{"compound": "In3GaTe2S2", "space_group": "#22", "system": "at 1.5 GPa", "method": "r2SCAN", "unit-cell parameter a [Å]": 6.901, "b lattice parameter [Å]": 11.18, "unit cell dimension c [Å]": 11.41, "density [g/cm3]": 5.531, "nearest-neighbor distance averaged over all atoms [Å]": 2.791, "minimum first-shell coordination distance d_min of Ga [Å]": 3.367}